Computed values

Task: estimate the DFT-r2SCAN result for the (10-10) surface of HfNiGa (P-62m) (ending in HfNiGa over Ga).
Answer: work function 4.46 eV

Q: What does DFT-r2SCAN give for a (001)-oriented LaRh2P2 surface (P4/nmm) (top layer La, then Rh)?
A: The work function is 2.64 eV.

Q: What does DFT-r2SCAN give for a (110)-oriented YRu4B4 surface (I41/acd) (top layer RuB, then Y)?
A: The work function is 3.82 eV.

Q: What does DFT-r2SCAN give for a (0001)-oriented TmIrSn surface (P-62m) (top layer Ir2Sn3, then Tm3Ir)?
A: The work function is 4.59 eV.

Task: estimate the DFT-r2SCAN result for a (001)-oriented SrAu2Ge2 surface (I4/mmm) (top layer Ge, then 2 Au).
Answer: work function 4.54 eV

Q: What does DFT-r2SCAN give for a (100)-oriented Ni3O4 surface (Fd-3m) (top layer half a layer of Ni, then Ni2O4)?
A: The work function is 5.49 eV.

Task: estimate the DFT-r2SCAN result for a (0001)-oriented LaPt2Zn3 surface (P6/mmm) (top layer half a layer of Zn, then LaPt2).
Answer: work function 3.99 eV

Q: What does DFT-r2SCAN give for a (001)-oriented Sr2Zn4AlSi3 surface (P-4m2) (top layer Sr, then Si)?
A: The work function is 1.97 eV.